Q: What does HISS give for F$_{\mathrm{O}}$ in α-quartz silicon(IV) oxide [P3$_2$21] (spin state with total moment 1 μB for defect charge 0 and 0 μB for defect charge -1, metastable form of the defect at charge -1) (remark: one charge is never the lowest (negative U); such values missed their lab check)?
A: The vertical emission energy if radiative (electron capture at charge 0) is 0.35 eV, the vertical photoionization energy (electron release from charge -1) is 3.76 eV, the vertical emission energy if radiative (hole capture at charge -1) is 5.21 eV and the vertical photoionization energy (hole release from charge 0) is 8.62 eV.

Q: What does r2SCAN meta-GGA give for an O atom (bonded to 1 Ga and 2 Zn at 1.80 to 2.11 Å) in amorphous InGaZnO$_4$ with a low mass density of 4.75 g cm⁻³ (undefected host, quenched structure no. 8) (remark: such values missed their lab check; a learned potential made the glass)?
A: The quadrupole coupling C_Q of ¹⁷O is 4.59 MHz and the field-gradient asymmetry η is 0.79.